With DFT-LDA, we obtain for ordered Zr0.5Ti0.5I2.5Br0.5 [Cm] (remark: doubtful: it includes the strain energy of another functional's geometry) a mixing enthalpy with respect to Amm2 Zr2I5Br and Amm2 Ti2I5Br of -5.009 meV/atom.